orthorhombic Cd₂HgSSe₂ (Cmc2₁) / PET-MAD-S 1.6 (machine-learned potential) / cell volume per atom 27.9 Å3/atom
hexagonal KZnP (P6̄m2), (112̄0) surface plane, 12.1 Å film / DFT-LDA / CBM depth below vacuum 2.70 eV
rhombohedral GeSbTe₃ (R3m), atomically thin sheet, 1 layer / rVV10 (remark: doubtful) / density of electronic states g(E) within roughly 0.2 eV on either side of the Fermi level 0.601 states/eV per atom
orthorhombic Au₃In₂Sb (Cmcm), (010) surface plane, 11.1 Å film / HSE06 hybrid DFT (remark: doubtful: it includes the strain energy of another functional's geometry) / surface energy σ 0.64 J/m2
InGa7P8 (I-4m2), Se substituting for P (next to 4 Ga), 1 in 16 / DFT (PBEsol) / calculated widest band gap in the vicinity of the Fermi level 0.895 eV / calculated electronic gap between occupied and empty levels 0.000 eV
rhombohedral HfTa₂VC₃ (R3m), neutral C vacancy (Vac_C) (next to 6 Ta), 28-atom cell / r2SCAN meta-GGA / density of electronic states g(E) within roughly 0.4 eV on either side of the Fermi level 0.489 states/eV per atom
orthorhombic Ta₆NbWC₈ (Immm) / TM / density of electronic states g(E) within roughly 0.4 eV on either side of the Fermi level 0.335 states/eV per atom
monoclinic VHf₂NbC₄ (C2/m), (010) surface plane, 6.3 Å film / r2SCAN meta-GGA / work function φ 3.54 eV